First-principles data

| Compound | System | Functional | Remark | Quadrupole coupling C_Q of ¹⁷O [MHz] | Field-gradient asymmetry η |
|---|---|---|---|---|---|
| reduced-density amorphous InGaZnO4 (ρ = 4.75 g cm⁻³) | O atom (bonded to 1 In, 1 Ga and 1 Zn; 3.01 Å from the defect) at an O vacancy (charge 0; the missing O was bonded to 1 In, 1 Ga and 1 Zn; nearest metals Ga at 1.5 Å, In at 1.9 Å, Zn at 2.2 Å, Ga at 3.3 Å and Ga at 3.4 Å) | r²SCAN | such values missed their lab check; a learned potential made the glass | 4.86 | 0.46 |